Simulation summary

| Compound | Space group | Functional | Volume [Å³/atom] |
|---|---|---|---|
| monoclinic NiPd₃Pt₄Si₈ | No. 6 | DFT-r2SCAN | 14.6 |